First-principles data

| compound | space group | case | functional | result |
|---|---|---|---|---|
| rhombohedral bismuth telluride | - | two-dimensional structure, 2L | r2SCAN+D3(BJ) | nearest-neighbor distance averaged over all atoms 3.097 Å; height difference Δz between the highest and lowest atoms 18.03 Å; average layer spacing d_avg 10.50 Å |
| zinc blende aluminum phosphide | F-43m | (110) facet, slab thickness = 3.9 Å | DFT-PBEsol | nearest-neighbor distance averaged over all atoms 2.291 Å; distance between the top and bottom atomic planes of the slab 2.302 Å; minimum nearest-neighbour distance 2.291 Å |
| Cd2HgSeTe2 | P3m1 | (11-20) facet, slab thickness = 4.5 Å | DFT-PBEsol | nearest-neighbor distance averaged over all atoms 2.664 Å; distance between the top and bottom atomic planes of the slab 2.971 Å; minimum nearest-neighbour distance 2.571 Å |
| TiNbCN | R3m | (11-20) facet, slab thickness = 7.7 Å | DFT-PBE | nearest-neighbor distance averaged over all atoms 2.075 Å; distance between the top and bottom atomic planes of the slab 6.219 Å; minimum nearest-neighbour distance 1.988 Å |
| TaAsP | C2/m | (100) facet, slab thickness = 12.0 Å | DFT-r2SCAN | nearest-neighbor distance averaged over all atoms 2.547 Å; distance between the top and bottom atomic planes of the slab 10.61 Å; minimum nearest-neighbour distance 2.401 Å |
| CoCu | P-6m2 | (11-20) facet, slab thickness = 7.4 Å | DFT-PBEsol | nearest-neighbor distance averaged over all atoms 2.356 Å; distance between the top and bottom atomic planes of the slab 6.127 Å; minimum nearest-neighbour distance 2.287 Å |
| Pb4SnS2Se3 | R-3m | (11-20) facet, slab thickness = 6.5 Å | DFT-PBE | nearest-neighbor distance averaged over all atoms 2.769 Å; distance between the top and bottom atomic planes of the slab 4.309 Å; minimum nearest-neighbour distance 2.576 Å |
| WMo | Cmmm | (010) facet, slab thickness = 9.0 Å | DFT-PBE | nearest-neighbor distance averaged over all atoms 2.683 Å; distance between the top and bottom atomic planes of the slab 6.630 Å; minimum nearest-neighbour distance 2.667 Å |
| InGaAsSb | R3m | (11-20) facet, slab thickness = 8.6 Å | DFT-PBEsol | nearest-neighbor distance averaged over all atoms 2.564 Å; distance between the top and bottom atomic planes of the slab 7.658 Å; minimum nearest-neighbour distance 2.464 Å |
| HfTa2C3 | Immm | (001) facet, slab thickness = 19.2 Å | DFT-PBE | nearest-neighbor distance averaged over all atoms 2.230 Å; distance between the top and bottom atomic planes of the slab 17.71 Å; minimum nearest-neighbour distance 2.116 Å |
| magnesium germanium arsenide (MgGeAs2) | Pna2_1 | (010) facet, slab thickness = 4.2 Å | DFT-PBEsol | nearest-neighbor distance averaged over all atoms 2.398 Å; distance between the top and bottom atomic planes of the slab 3.086 Å; minimum nearest-neighbour distance 2.318 Å |
| hydrophilite (calcium chloride) | - | (010) facet, slab thickness = 19.2 Å | DFT-r2SCAN | nearest-neighbor distance averaged over all atoms 2.719 Å; distance between the top and bottom atomic planes of the slab 18.76 Å; minimum nearest-neighbour distance 2.657 Å |
| tungsten ditelluride (WTe2) | R3m | two-dimensional structure, 3L | rVV10 | nearest-neighbor distance averaged over all atoms 2.768 Å; height difference Δz between the highest and lowest atoms 17.98 Å; average layer spacing d_avg 7.160 Å |
| titanium dioxide-II | Pbcn | (100) facet, slab thickness = 4.5 Å | DFT-PBEsol | nearest-neighbor distance averaged over all atoms 1.783 Å; distance between the top and bottom atomic planes of the slab 4.323 Å; minimum nearest-neighbour distance 1.771 Å |
| wurtzite ZnO | P63mc | (10-10) surface, 5.7 Å film | DFT-PBE | nearest-neighbor distance averaged over all atoms 1.893 Å; distance between the top and bottom atomic planes of the slab 3.828 Å; minimum nearest-neighbour distance 1.871 Å |
| CuInSSe | Cc | (010) surface, 8.1 Å film | DFT-PBE | nearest-neighbor distance averaged over all atoms 2.361 Å; distance between the top and bottom atomic planes of the slab 6.421 Å; minimum nearest-neighbour distance 2.217 Å |
| Nb4CN | P2_1/m | (010) facet, slab thickness = 6.2 Å | DFT-r2SCAN | nearest-neighbor distance averaged over all atoms 2.087 Å; distance between the top and bottom atomic planes of the slab 4.611 Å; minimum nearest-neighbour distance 2.013 Å |
| Ta2CS | R-3m | (11-20) surface, 14.6 Å film | DFT-PBEsol | nearest-neighbor distance averaged over all atoms 2.252 Å; distance between the top and bottom atomic planes of the slab 13.16 Å; minimum nearest-neighbour distance 2.086 Å |
| yttrium niobate (YNbO4) | P2/c | (010) facet, slab thickness = 10.8 Å | DFT-PBEsol | nearest-neighbor distance averaged over all atoms 1.929 Å; distance between the top and bottom atomic planes of the slab 10.05 Å; minimum nearest-neighbour distance 1.834 Å |
| RuCoGeSi | P2_1 | (100) facet, slab thickness = 4.6 Å | DFT-PBEsol | nearest-neighbor distance averaged over all atoms 2.347 Å; distance between the top and bottom atomic planes of the slab 3.581 Å; minimum nearest-neighbour distance 2.317 Å |
| Cs2AuCuO2 | C2/m | (010) facet, slab thickness = 8.7 Å | DFT-PBEsol | nearest-neighbor distance averaged over all atoms 2.195 Å; distance between the top and bottom atomic planes of the slab 5.719 Å; minimum nearest-neighbour distance 1.815 Å |
| HfSiC2 | P3m1 | (11-20) surface, 5.0 Å film | DFT (LDA) | nearest-neighbor distance averaged over all atoms 1.899 Å; distance between the top and bottom atomic planes of the slab 3.598 Å; minimum nearest-neighbour distance 1.786 Å |
| Ag2Na2OTe | Cmm2 | (100) surface, 8.2 Å film | DFT-PBE | nearest-neighbor distance averaged over all atoms 2.236 Å; distance between the top and bottom atomic planes of the slab 4.897 Å; minimum nearest-neighbour distance 2.102 Å |
| Sr2HfTiO6 | I4/m | (100) surface, 5.6 Å film | DFT-PBEsol | nearest-neighbor distance averaged over all atoms 2.005 Å; distance between the top and bottom atomic planes of the slab 4.737 Å; minimum nearest-neighbour distance 1.761 Å |